The (110) surface plane of Ti4MnRh3 (P4/mmm) (10.5 Å thick film) was studied in r²SCAN, where its workfunction equals 4.40 eV.